Calculated properties

Formula  Space group  Case  Functional  Remark  Result
Nb2VSi2  P4/mbm  neutral Nb vacancy, 30-atom cell, from the pure elements  r²SCAN+SOC  -  defect formation energy 2.92 eV
Cd4HgS3Se2  Imm2  -  HSEsol  -  computed band gap 1.25 eV
TlHBr2  I4/mcm  -  DFT (LDA)  doubtful: it includes the strain energy of another functional's geometry  energy of formation -0.74 eV/atom
Zr2S3Se  C2/m  sheet, 1 layer  PET-OMat-S+D3(BJ) (machine-learned potential)  -  energy of formation -1.49 eV/atom